Computed values

We ran DFT (PBE) on TaSiC2 (P-4m2) and found that its electronic density of states near the Fermi level (within about 0.2 eV) is 0.526 states/eV per atom, its mean Fermi velocity ⟨vF⟩ is 4.035 10⁵ m/s, its G_VRH is 61.74 GPa, its isotropic Young's modulus in the Voigt–Reuss–Hill (VRH) scheme is 167.5 GPa, its single-crystal elastic constant C11 is 344.6 GPa and its single-crystal elastic constant C12 is 90.26 GPa.